Simulation summary

When the WIr₂Al (110) surface (P4/mmm) (film thickness 6.0 Å) is calculated with DFT-PBEsol, the vacuum work function is 4.94 eV.